Computed values

When monoclinic Ag2 Cl5 I1 Na4 (space group C2/m) is calculated with PBEsol, the mean Cl–neighbor distance (6 nearest neighbors) is 2.809 Å and the mean I–neighbor distance (6 nearest neighbors) is 2.985 Å.